DFT results

Crystal & Symmetry & Case & Method & Remark & Result \\
\hline
YAG (Y3Al5O12) & Ia-3d & Cd on Y's site & HSE & not checked against measurements & zero-phonon transition energy for electron capture by the q = 0 defect 5.39 eV; relaxation energy for electron capture in charge state 0 0.86 eV; average vibrational quantum for electron capture by a centre of charge 0 67 meV; HR factor S, lower limit (e⁻ capture, charge state 0) 12.9; classical CC-diagram barrier to nonradiative electron trapping by a defect of charge 0 5.96 eV; photoluminescence peak energy for radiative recombination of a conduction-band electron with the defect in charge state 0 4.53 eV \\
cubic Al$_{3}$InAs$_{4}$ & P$\bar{4}$3m & In-site Pt, an ordered alloy & DD-RSH-CAM & - & zero-phonon line for hole capture in charge state -1 1.15 eV; E$_{rel}$ (h⁺ capture at q = -1) 0.26 eV; average phonon energy for hole capture in charge state -1 25 meV; HR factor S, lower limit (h⁺ capture, charge state -1) 10.5; classical barrier for nonradiative hole capture in charge state -1 0.74 eV; E$_{em}$ (radiative h⁺ capture, initial charge -1) 0.88 eV \\
cubic AlGa$_{3}$P$_{4}$ & P$\bar{4}$3m & Ga-site Ta, an ordered alloy & HSE & - & zero-phonon transition energy for electron capture by the q = +1 defect 1.28 eV; relaxation energy for electron capture in charge state +1 0.13 eV; average vibrational quantum for electron capture by a centre of charge +1 40 meV; HR factor S, lower limit (e⁻ capture, charge state +1) 3.1; classical CC-diagram barrier to nonradiative electron trapping by a defect of charge +1 2.65 eV; photoluminescence peak energy for radiative recombination of a conduction-band electron with the defect in charge state +1 1.15 eV \\
cubic CdMg$_{3}$Te$_{4}$ & P$\bar{4}$3m & Cd-site Ni, an ordered alloy & DD-RSH-CAM & this method missed its lab check on levels & zero-phonon line for hole capture in charge state -1 3.18 eV; E$_{rel}$ (h⁺ capture at q = -1) 0.20 eV; average phonon energy for hole capture in charge state -1 31 meV; HR factor S, lower limit (h⁺ capture, charge state -1) 6.4; classical barrier for nonradiative hole capture in charge state -1 11.15 eV; E$_{em}$ (radiative h⁺ capture, initial charge -1) 2.98 eV \\
tetragonal ZnMgSe$_{2}$ & P$\bar{4}$m2 & Zn-site Nb, an ordered alloy & r²SCAN+rVV10 with HSE06 band edges & - & zero-phonon transition energy for electron capture by the q = +2 defect 2.13 eV; relaxation energy for electron capture in charge state +2 0.39 eV; average vibrational quantum for electron capture by a centre of charge +2 29 meV; HR factor S, lower limit (e⁻ capture, charge state +2) 13.3; classical CC-diagram barrier to nonradiative electron trapping by a defect of charge +2 1.95 eV; emission FWHM at 300 K for electron capture in charge state +2 0.35 eV \\
zinc-blende ZnS & - & Zn-site Nb & DD-RSH-CAM & - & zero-phonon transition energy for electron capture by the q = +2 defect 3.05 eV; relaxation energy for electron capture in charge state +2 0.39 eV; average vibrational quantum for electron capture by a centre of charge +2 38 meV; HR factor S, lower limit (e⁻ capture, charge state +2) 10.2; classical CC-diagram barrier to nonradiative electron trapping by a defect of charge +2 4.54 eV; photoluminescence peak energy for radiative recombination of a conduction-band electron with the defect in charge state +2 2.66 eV \\